At the derived from HSE06, and from a hydrogen-like model (on r²SCAN's band mass), and from the study of a defect (r²SCAN, against HSE06's band edges) level, a Ga substitutional on Si in Be2Al5Si2As9 (C222) shows a formation energy of ionised Ga at the valence-band top of 0.65 eV.